Simulation summary

Calculations on H on S's site in 2H-MoS2 (P63/mmc) with hybrid DFT (HSE06) (remark: this charge state isn't settled) yield a d_min(H–Mo), q = +1 of 2.06 Å, a displacement of H from the lattice site in charge state +1 of 0.50 Å, a d_min(H–Mo), q = 0 of 2.04 Å, a displacement of H from the lattice site in charge state 0 of 0.56 Å, a d_min(H–Mo), q = -1 of 1.99 Å and a displacement of H from the lattice site in charge state -1 of 0.63 Å.

With LAK + Landauer transport, we obtain for P substituting for Sc at the Σ3 (112)[1-10] symmetric tilt grain boundary in L12 Al3Sc (areal solute density 1.22 atoms/nm²) (remark: the same calculation in r2SCAN missed its lab check on pure metals' clean boundaries; may not be converged) a solute contribution to the specific grain boundary resistance of 0.030 fΩ m², a resistance-area product of 1.81 fΩ m², an average electron reflection coefficient of 50.3 % and an area-normalised Landauer conductance, G/A of 0.2786 ×10¹⁵ S/m².

With B3LYP-D4/C-PCM with no outer waters, we obtain for [Ir(OH)2(H2O)4]⁺ dissolved in water (octahedral, S = 0) an O–H distance for the bond involving the most positive hydrogen atom of 0.975 Å, a ZPE of 338.6 kJ mol⁻¹ and a coordination number of Ir of 6.

With PBE0-D3(BJ)/SMD//B3LYP-D4 with 12 explicit outer waters, we obtain for the aqueous half-reaction [Pt(OH)6]²⁻ + 2 H⁺ + 2 e⁻ ⇌ [Pt(OH)4]²⁻ + 2 H2O (remark: the method's mean absolute error on like measurements is 0.19 V) a standard electrode potential relative to the standard hydrogen electrode (SHE) of 0.77 V.